Simulation summary

formula  theory  E − E_initial [eV]
Si: silicon with 1 B and 1 Si added, structure 70493e  r2SCAN  -0.16